- Cd3ZnSe4 (Pm, no. 6), +0.8% [100] uniaxial strain: r²SCAN mh* (harmonic average over directions) 0.294 mₑ, elastic strain energy 0.321 meV atom⁻¹, σ_uniaxial (tensile > 0) 0.560 GPa
- lead(II) tellurite (PbTeO3) (P2_1/m, no. 11), -1% [010] uniaxial strain: r²SCAN mh* (harmonic average over directions) 1.715 mₑ, elastic strain energy 0.452 meV atom⁻¹, σ_uniaxial (tensile > 0) -0.730 GPa
- GaB7N8 (Imm2, no. 44), 1.5 GPa: rev-vdW-DF2 mh* (harmonic average over directions) 0.808 mₑ
- Mg4SSeTe2 (P3m1, no. 156): LDA mh* (harmonic average over directions) 0.499 mₑ
- CaPbF4 (P4/mmm): LDA mh* (harmonic average over directions) 2.235 mₑ
- GeSi13 (R3m, no. 160), biaxial ε∥ = +1%, (0001) plane: GFN1-xTB (tight binding) mh* (harmonic average over directions) 0.304 mₑ
- Sc2O3 (R-3c), at 6 GPa: r²SCAN mh* (harmonic average over directions) 1.337 mₑ
- PbCdSeTe (P3m1, no. 156): LDA mh* (harmonic average over directions) 0.524 mₑ
- SnSiO4 (Cmmm, no. 65): GLLB-SC mh* (harmonic average over directions) 1.619 mₑ
- InAlMgO4 (R3m), +3% shear strain between [11-20] and [0001]: LDA (remark: doubtful) mh* (harmonic average over directions) 2.181 mₑ
- CdMnSe2 (Cm, no. 8), +2.25% [001] uniaxial strain, lateral dimensions fixed: LDA (remark: doubtful) mh* (harmonic average over directions) 0.359 mₑ
- Ba4InNbO8 (C2/m, no. 12), 3 GPa: r²SCAN (remark: doubtful) mh* (harmonic average over directions) 1.701 mₑ
- Ba2CaHf3O9 (Amm2), +2.4% uniaxial strain along [100], other dimensions held: GGA-PBE (remark: doubtful) mh* (harmonic average over directions) 1.361 mₑ, elastic strain energy 7.181 meV atom⁻¹
- InAlP2 (P-4m2): GGA-PBEsol mh* (harmonic average over directions) 0.252 mₑ
- MgZnO2 (Pmn21), +3% uniaxial strain along [010]: GGA-PBE (remark: doubtful) mh* (harmonic average over directions) 0.904 mₑ
- MgHgZnTe3 (Cm, no. 8), cell parameters taken from CdHgZnTe3: r²SCAN mh* (harmonic average over directions) 0.235 mₑ
- SnSi4C7 (P-6, no. 174): GFN1-xTB (tight binding) mh* (harmonic average over directions) 0.604 mₑ
- ZnSnO2 (P4mm): LDA+U mh* (harmonic average over directions) 1.352 mₑ
- PbSi3C4 (Cm, no. 8), cell parameters taken from SnSi3C4: GGA-PBEsol mh* (harmonic average over directions) 0.648 mₑ
- beta-plumbous fluoride, biaxial ε∥ = +1.2%, (001) plane: vdW-DF (remark: doubtful) mh* (harmonic average over directions) 5.896 mₑ
- GaAlP2 (P3m1, no. 156), +0.75% [11-20] uniaxial strain: PBE+D3 mh* (harmonic average over directions) 0.314 mₑ, elastic strain energy 0.460 meV atom⁻¹, σ_uniaxial (tensile > 0) 0.945 GPa
- InGa3AlP5 (Cm, no. 8), cell parameters taken from InGa3AlAs5: GGA-PBE mh* (harmonic average over directions) 0.133 mₑ
- GeSi3 (P3m1, no. 156), biaxial ε∥ = -2.4%, (0001) plane: GGA-PBE mh* (harmonic average over directions) 0.213 mₑ, elastic strain energy 16.52 meV atom⁻¹, direction-averaged in-plane stress σip (positive for tension) -5.415 GPa
- HfZr3O8 (I-42m, no. 121), biaxial ε∥ = -0.8%, (110) plane: GGA-PBE (remark: doubtful) mh* (harmonic average over directions) 1.562 mₑ